Calculated properties

- SnPdBa (space group No. 198), (001) face, 3.5 Å film: r²SCAN (remark: doubtful: it includes the strain energy of another functional's geometry) surface energy 0.75 J/m2
- Ba6O5F (space group No. 12), (010) face, 5.8 Å film: optB88-vdW (remark: doubtful: it includes the strain energy of another functional's geometry) surface energy 1.49 J/m2
- InGeTe3 (space group No. 11), (010) face, 8.5 Å film: PET-OMAD-S (machine-learned potential) surface energy 0.28 J/m2
- ZrCoSi (space group P21/m), (010) surface, 3.8 Å film: SG4 (remark: doubtful: it includes the strain energy of another functional's geometry) surface energy 2.57 J/m2
- PbClBr (space group Pnma), (110) surface, 7.8 Å film: vdW-DF3-opt2 (remark: doubtful: it includes the strain energy of another functional's geometry) surface energy 0.31 J/m2
- AlCu4Ag2 (space group No. 160), (11-20) face, 5.5 Å film: GGA-PBEsol surface energy 1.36 J/m2
- Sc2S3 (space group No. 70), (001) face, 21.8 Å film: PET-MAD-S 1.6 (machine-learned potential) surface energy 0.62 J/m2
- SnFe2PbO6 (space group No. 31), (010) face, 11.0 Å film: GGA-PBEsol (remark: not the ground state) surface energy 0.49 J/m2
- AlBN2 (space group No. 115), (100) face, 9.8 Å film: r²SCAN surface energy 2.00 J/m2
- ReK3H6 (space group No. 225), (110) face, 6.0 Å film: GGA-PBEsol surface energy 0.26 J/m2
- InPd2 (space group No. 12), (110) face, 3.7 Å film: BEEF-vdW (remark: doubtful: it includes the strain energy of another functional's geometry) surface energy 1.18 J/m2
- Al2In3N3P2 (space group No. 8), (010) face, 3.6 Å film: GGA-PBEsol surface energy 0.71 J/m2
- Ir2La5 (space group No. 15), (001) face, 7.3 Å film: r²SCAN surface energy 0.91 J/m2
- Ba4SiCl4 (space group No. 12), (010) face, 9.3 Å film: GGA-PBEsol surface energy 0.41 J/m2
- Y5RhPd4 (space group P4/mmm), (110) surface, 9.8 Å film: MS-B86bl (remark: doubtful: it includes the strain energy of another functional's geometry) surface energy 1.06 J/m2
- Zn3NiY (space group No. 11), (010) face, 8.0 Å film: r2SCAN+rVV10 surface energy 1.51 J/m2
- Zn3BeSe4 (space group No. 121), (100) face, 11.0 Å film: WC (remark: doubtful: it includes the strain energy of another functional's geometry) surface energy 1.24 J/m2
- Ru3CuAl2 (space group P-3m1), (11-20) surface, 4.2 Å film: HSE (remark: doubtful: it includes the strain energy of another functional's geometry) surface energy 2.23 J/m2
- MnTlCl3 (space group No. 62), (010) face, 7.5 Å film: r²SCAN surface energy 0.22 J/m2
- Sn3Te (space group No. 123), (110) face, 12.3 Å film: r²SCAN surface energy 0.31 J/m2
- AlCoRhRu (space group No. 156), (11-20) face, 4.1 Å film: GGA-PBEsol surface energy 2.58 J/m2
- Pt2LaMg2 (space group No. 139), (100) face, 4.1 Å film: SevenNet-l3i5 (machine-learned potential) surface energy 0.74 J/m2
- AlNi3 (space group No. 59), (001) face, 12.8 Å film: EAM (force field) surface energy 2.13 J/m2
- B5SbAs4 (space group R3m), (11-20) surface, 3.4 Å film: PET-OMat-S (machine-learned potential) surface energy 0.98 J/m2
- BiAgSr2 (space group No. 225), (110) face, 8.4 Å film: r²SCAN surface energy 0.54 J/m2
- HfSi2C3 (space group No. 44), (100) face, 9.6 Å film: HSE surface energy 2.02 J/m2
- In4ZnP4S (space group No. 160), (11-20) face, 6.2 Å film: PET-OMAD-S (machine-learned potential) surface energy 0.67 J/m2
- RuAl2 (space group Fddd), (001) surface, 8.8 Å film: rSCAN (remark: doubtful: it includes the strain energy of another functional's geometry) surface energy 2.02 J/m2
- Ru2EuAs2 (space group No. 139), (101) face, 11.6 Å film: HSE (remark: doubtful: it includes the strain energy of another functional's geometry) surface energy 1.48 J/m2
- InNa4Br5 (space group No. 87), (100) face, 9.6 Å film: GGA-PBEsol surface energy 0.16 J/m2
- Pt2YMg (space group No. 225), (110) face, 9.4 Å film: mBEEF (remark: doubtful: it includes the strain energy of another functional's geometry) surface energy 1.04 J/m2
- NiRuSi (space group No. 62), (100) face, 8.2 Å film: r2SCAN+rVV10 surface energy 3.02 J/m2